Calculated properties

crystal; symmetry; method; result
MgMnI4; C2/m; r²SCAN+U+rVV10; "hole effective mass along the b axis 0.40 m₀; hole effective mass at 21° from [10−1] 8.9 m₀; hole effective mass at 22° from [101] 26 m₀"
STAS (Sr3Al3TaSi2O14); -; r2SCAN; "effective mass of holes in the a–b plane 36 m₀; hole effective mass along the c axis 1.5 m₀"
CaY2BiO6; R3; r2SCAN; effective mass of holes in the a–b plane 28 m₀
K3Pb2NpS6; C2/m; r²SCAN+rVV10; "hole effective mass along the b axis 1.2 m₀; hole mass along the a-axis 2.8 m₀"
lithium hexafluorohafnate; P-31m; r2SCAN; "effective mass of holes in the a–b plane 12 m₀; hole effective mass along the c axis 3.2 m₀"
BaAg2SiTe2Se2; Fmm2; r²SCAN+rVV10; "hole effective mass along the b axis 0.28 m₀; hole mass along the a-axis 0.42 m₀; hole effective mass along the c axis 0.66 m₀"
BaIn2P2; P21/m; r²SCAN+rVV10; "hole effective mass at 17° from [10−1] 0.47 m₀; hole effective mass along the b axis 0.68 m₀; hole effective mass at 2° from [101] 1.3 m₀"
C6H16CaN14O10; P-1; r²SCAN+rVV10; "hole mass 5° off the a-axis 1.1 m₀; effective hole mass at 11 degrees from the direction perpendicular to the a–c plane 9.2 m₀; hole effective mass at 11° from the c axis 28 m₀"
GaGeSbSe; P3m1; r²SCAN+rVV10; "effective mass of holes in the a–b plane 0.83 m₀; hole effective mass along the c axis 0.12 m₀"
KIr(HF2)F4; P1; r2SCAN; hole effective mass along the b axis 4.3 m₀
GdSiBO5; P31; r2SCAN; "effective mass of holes in the a–b plane 46 m₀; hole effective mass along the c axis 0.96 m₀"
LaAlTe2; Pm; r²SCAN+rVV10; "hole effective mass along the b axis 0.092 m₀; hole effective mass at 4° from the normal to the bc plane 0.33 m₀; hole effective mass at 4° from the c axis 0.92 m₀"
RbCoO2; I-42d; r²SCAN+U; "effective mass of holes in the a–b plane 6.4 m₀; hole effective mass along the c axis 9.1 m₀"
orthorhombic perovskite lanthanum chromite; -; r²SCAN+U; "hole mass along the a-axis 3.9 m₀; hole effective mass along the c axis 5.5 m₀; hole effective mass along the b axis 5.6 m₀"
AgZrO(PO4); C2/c; r2SCAN; "hole effective mass at 3° from [101] 7.1 m₀; hole effective mass at 7° from [10−1] 11 m₀; hole effective mass along the b axis 25 m₀"
CaAgNiF6; C2/c; r²SCAN+U; "hole effective mass along the b axis 2.5 m₀; mh* (12° from c*) 2.6 m₀; hole mass 12° off the a-axis 3.5 m₀"
Rb4CuAuAs2; C2/m; r²SCAN+rVV10; "hole mass along the a-axis 2.1 m₀; hole effective mass along the b axis 3.2 m₀; hole effective mass along the c axis 4.0 m₀"
TlLaTeSe; R3m; r²SCAN+rVV10; "effective mass of holes in the a–b plane 0.40 m₀; hole effective mass along the c axis 0.25 m₀"
C13H11CdCl2NO5; P21; r²SCAN+rVV10; "hole effective mass along the b axis 11 m₀; hole effective mass at 4° from the c axis 12 m₀; hole effective mass at 4° from the normal to the bc plane 29 m₀"
TlAcSeS; R3m; r²SCAN+rVV10; "effective mass of holes in the a–b plane 0.53 m₀; hole effective mass along the c axis 0.29 m₀"
CsTiPS5; P-1; r²SCAN+rVV10; "hole mass 18° off the a-axis 2.3 m₀; effective hole mass at 17 degrees from the direction perpendicular to the a–c plane 2.8 m₀; hole effective mass at 22° from [1−11] 4.6 m₀"
CuSe4S2Br2; P-1; r²SCAN+rVV10; "effective hole mass at 13 degrees from the direction perpendicular to the a–c plane 2.3 m₀; hole effective mass at 13° from the c axis 4.1 m₀; hole mass 13° off the a-axis 4.7 m₀"
CdNpI6; P-31m; r²SCAN+rVV10; "effective mass of holes in the a–b plane 2.3 m₀; hole effective mass along the c axis 10 m₀"
LuNb3(PO4)6; R3; r2SCAN; "effective mass of holes in the a–b plane 42 m₀; hole effective mass along the c axis 13 m₀"
MgZnNiTi3O9; P3; r²SCAN+U; effective mass of holes in the a–b plane 7.2 m₀
CdFeF5; C2/c; r²SCAN+U; "effective mass of holes normal to the (100) plane 0.78 m₀; hole effective mass along the b axis 3.2 m₀; hole effective mass along the c axis 9.2 m₀"
LiHg2GaS4; I-42m; r2SCAN; "effective mass of holes in the a–b plane 0.85 m₀; hole effective mass along the c axis 0.94 m₀"
Cs2KCo(CN)6; P21/c; r2SCAN; "hole effective mass at 3° from the normal to the bc plane 40 m₀; hole effective mass along the b axis 48 m₀; hole effective mass at 3° from the c axis 50 m₀"
magnesium triflate; R-3; r²SCAN+rVV10; effective mass of holes in the a–b plane 9.3 m₀
SrLaCuSeS2; Cmcm; r²SCAN+rVV10; "hole mass along the a-axis 0.80 m₀; hole effective mass along the c axis 2.0 m₀; hole effective mass along the b axis 5.5 m₀"
KTiCl4; C2/c; r²SCAN+U+rVV10; "hole effective mass along the c axis 2.0 m₀; hole effective mass along the b axis 11 m₀; effective mass of holes normal to the (100) plane 16 m₀"
La4Au2O9; Pbcn; r2SCAN; "hole effective mass along the c axis 2.2 m₀; hole mass along the a-axis 2.4 m₀; hole effective mass along the b axis 16 m₀"